Computed values

When a chlorine monovacancy in Na6CdCl8 [Fm-3m] (24e site (0.24, 0, 0)) is calculated with r2SCAN with HSE06 band edges (remark: further charges may be stable), the charge-state transition level (+1/−1) referenced to the VBM is 4.06 eV and the charge-state transition level (+1/−1) under the CBM is 1.53 eV. When N on O's site in Pb2(BO3)Br [P321] is calculated with DD-RSH-CAM, the charge-state transition level (+1/0) referenced to the VBM is 1.01 eV, the charge-state transition level (+1/0) under the CBM is 4.24 eV, the charge-state transition level (0/−1) referenced to the VBM is 2.33 eV and the charge-state transition level (0/−1) under the CBM is 2.93 eV.